Calculated properties

1. the gas-phase dissociative electron attachment e⁻ + YCl3(NCMe) → YCl2(NCMe) + Cl⁻, NCMe: acetonitrile: B2GP-PLYP-D3(BJ)//ωB97X-D3(BJ) (remark: not checked against measurements) thermochemical threshold energy at 0 K 1.76 eV
2. the gas-phase dissociative electron attachment e⁻ + PH2(OEt) → PH(OEt) + H⁻: B2GP-PLYP-D3(BJ)//ωB97X-D3(BJ) (remark: not checked against measurements) thermochemical threshold energy at 0 K 2.70 eV
3. Mo(CO)⁻ formation through loss of neutral C2H4 in DEA to gaseous Mo(C2H4)(CO): ωB97M-V//ωB97X-D3(BJ) (remark: not checked against measurements; a ground state's spin is unsure; spin-contaminated) thermochemical threshold energy at 0 K 0.64 eV
4. the gas-phase ion-pair formation e⁻ + IrFCl2 → IrCl2⁺ + F⁻ + e⁻: PBE0-D3(BJ)//ωB97X-D3(BJ) (remark: not checked against measurements) thermochemical threshold energy at 0 K 9.76 eV
5. the gas-phase dissociative electron attachment e⁻ + MgCpBr → MgBr⁻ + Cp: B2GP-PLYP-D3(BJ)//ωB97X-D3(BJ) (remark: not checked against measurements) thermochemical threshold energy at 0 K 2.03 eV
6. gas-phase dissociative ionization e⁻ + MePO3H2 → CH3PO2OH⁺ (rearranged) + H + 2 e⁻, parent molecule: methylphosphonic acid: PBE0-D3(BJ)//ωB97X-D3(BJ) (remark: not checked against measurements) thermochemical threshold energy at 0 K 12.56 eV
7. gas-phase dipolar dissociation e⁻ + GaBr3(CO) → GaBr3⁻ + CO⁺ + e⁻: r2SCAN-D4//ωB97X-D3(BJ) (remark: not checked against measurements) thermochemical threshold energy at 0 K 12.02 eV
8. gas-phase dissociative electron attachment e⁻ + ZnMe2(py) → ZnMe(py)⁻ (as loosely held pieces) + CH3, py: pyridine: PBE0-D3(BJ)//ωB97X-D3(BJ) (remark: not checked against measurements) thermochemical threshold energy at 0 K 2.36 eV
9. gas-phase dissociative electron attachment e⁻ + Ta(CH2Ph)Cl4 → TaCl4 + CH2Ph⁻: ωB97M-V//ωB97X-D3(BJ) (remark: not checked against measurements) thermochemical threshold energy at 0 K 1.11 eV
10. SbS⁻ formation by electron attachment to gas-phase SbS2 with loss of a neutral sulfur atom: r2SCAN-D4//ωB97X-D3(BJ) (remark: not checked against measurements) thermochemical threshold energy at 0 K 0.86 eV
11. dissociative attachment process e + Al(SiCl3)Cl2 → Cl⁻ + Al(SiCl3)Cl in the gas phase: r2SCAN-D4//ωB97X-D3(BJ) (remark: not checked against measurements) thermochemical threshold energy at 0 K 1.28 eV
12. gas-phase dissociative ionization e⁻ + BH2(NMe3) → BH(NMe3)⁺ + H + 2 e⁻: PBE0-D3(BJ)//ωB97X-D3(BJ) (remark: not checked against measurements) thermochemical threshold energy at 0 K 9.72 eV